PbP in #123; r²SCAN; D(E) averaged from about 0.2 eV below to about 0.2 eV above E_F 0.513 states/eV per atom